CsCrAs₂S₇ [C2, No. 5] was studied in LDA (remark: not the ground state; doubtful: it includes the strain energy of another functional's geometry), where its E_f equals -0.4 eV atom⁻¹.
Within HSE, Ba₂PbTe₃ [P3̄m1, No. 164] ((0001) in-plane biaxial strain of -2%) is found to have a cell volume per atom of 40 Å^3/atom.
Within GGA-PBEsol, FeCoZn [P3m1, No. 156] is found to have a computed electronic band gap of 0.0 eV.
RuNiAl₂ [P4/mmm, No. 123] was studied in r²SCAN, where its average DOS within approximately ±0.2 eV of the Fermi level equals 0.332 states/eV per atom and its Fermi velocity averaged over the Fermi surface equals 5.497 10⁵ m/s.
Within MS2, ordered Mg₀.₂Cd₀.₈S₀.₈Te₀.₂ [I4̄m2, No. 119] (remark: doubtful: it includes the strain energy of another functional's geometry) is found to have an E_f of -0.7 eV atom⁻¹.
Within LDA, CaTiH₅ [Imma, No. 74] is found to have a computed electronic band gap of 0.0 eV.
Within r²SCAN, CsK₂RhO₂ [I4/mmm, No. 139] ((001) in-plane biaxial strain of +3%, no out-of-plane cell relaxation) is found to have a computed electronic band gap of 1.7 eV.
Within GGA-PBEsol, ScPd₂Co [P4/mmm, No. 123] is found to have an elastic stiffness constant C12 of 133.0 GPa, an elastic stiffness constant C13 of 135.7 GPa, an elastic stiffness constant C33 of 234.5 GPa, an elastic stiffness constant C44 of 96.71 GPa, a highest spin magnetic moment among all atomic sites of 1.518 Bohr magnetons and an E_MAE (easy axis > 0) of 0.000 meV per atom.